First-principles data

At the DFT (r2SCAN) level, Cu2ScInO4 (P2/m) (element: In) shows an avg. screening shift (In 3d5/2) of 1.53 eV.